Nd6Ge3Se14 (P3) was studied in r2SCAN+rVV10, where its G equals 30 GPa and its tensile modulus equals 78 GPa. Within r2SCAN+rVV10, Pt₂MnSe₆ (#162) is found to have a G of 25 GPa and a tensile modulus of 62 GPa. Within r2SCAN, Zn₂MnU (#11) is found to have a G of 51 GPa and a tensile modulus of 131 GPa. CrTb₂SbO₇ (#74) was studied in r2SCAN+U, where its G equals 112 GPa and its tensile modulus equals 282 GPa. Within r2SCAN, AlZr₄N₂ (#63) is found to have a G of 99 GPa and a tensile modulus of 249 GPa. Within r2SCAN+rVV10, Be5Te3Se2 (I-4m2) is found to have a G of 47 GPa and a tensile modulus of 115 GPa. Within PBEsol, ZnTi3N2 (P63/mmc) is found to have a G of 117 GPa and a tensile modulus of 288 GPa. FeBi₂NaO₆ (#4) was studied in r2SCAN+U, where its G equals 56 GPa and its tensile modulus equals 144 GPa. Within r2SCAN, Ho2MgGe2 (P4/mbm) is found to have a G of 63 GPa and a tensile modulus of 151 GPa. Within r2SCAN+rVV10, HfMn₂S₆ (#164) is found to have a G of 27 GPa and a tensile modulus of 66 GPa. C15 Mo₂Zr was studied in r2SCAN, where its G equals 61 GPa and its tensile modulus equals 166 GPa. Measurements on it find a shear modulus of 66.1 GPa (C15 Laves, polycrystal, corrected for porosity, sample contains 5% Mo, pulse-echo ultrasound). Within r2SCAN+rVV10, Sn₂AgLi₂ (#141) is found to have a G of 24 GPa and a tensile modulus of 61 GPa. BeRbBr₃ (#12) was studied in r2SCAN+rVV10, where its G equals 8 GPa and its tensile modulus equals 21 GPa. Within r2SCAN, Ca3La2Ag3VF18 (Pm) is found to have a G of 25 GPa and a tensile modulus of 62 GPa. Within r2SCAN+rVV10, SrPt4P6 (C2/c) is found to have a G of 79 GPa and a tensile modulus of 204 GPa. Within r2SCAN, B2 AlPd (#221) is found to have a G of 60 GPa and a tensile modulus of 161 GPa. Within r2SCAN, TiP-type hafnium monophosphide (#194) is found to have a G of 90 GPa and a tensile modulus of 226 GPa. Within r2SCAN, Ga₈Rh₄Zr₃ (#225) is found to have a G of 66 GPa and a tensile modulus of 174 GPa. Within r2SCAN, Au₃Ca₂ (#71) is found to have a G of 24 GPa and a tensile modulus of 64 GPa. Within r2SCAN+rVV10, InCdAgSe₃ (#8) is found to have a G of 13 GPa and a tensile modulus of 35 GPa. InCuTi (#63) was studied in r2SCAN, where its G equals 54 GPa and its tensile modulus equals 140 GPa. Within r2SCAN+rVV10, Ca3MgTe4 (P4/mmm) is found to have a G of 28 GPa and a tensile modulus of 69 GPa. CrTe₇S₈O₃₂ (#1) was studied in r2SCAN, where its G equals 20 GPa and its tensile modulus equals 49 GPa. Within r2SCAN, Y4CoGa12 (Im-3m) is found to have a G of 60 GPa and a tensile modulus of 146 GPa.